First-principles data

compound, case, functional, remark, result
adsorbate-free rutile-type GeO2(110), "etch step *Ge + *OH + HF(g) → *Ge-F + H2O(g) (HF turning OH into H2O; once the site has reacted with 1 HF), 1.07 nm^2 surface supercell", RPBE//r2SCAN+rVV10, not checked against measurements; sensitive to the slab's thickness, activation barrier relative to the adsorbed state 0.17 eV; ΔETS (relative to the separated reactants) 0.09 eV; reverse activation barrier relative to the adsorbed products 0.10 eV
L21 GaNi2Sc, r2SCAN-optimized geometry, HSE06 + Boltzmann transport with a constant mean free path, the same calculation in r2SCAN missed its lab check, low-field Hall coefficient R0 at T = 295 K 0.959 ×10⁻¹⁰ m³/C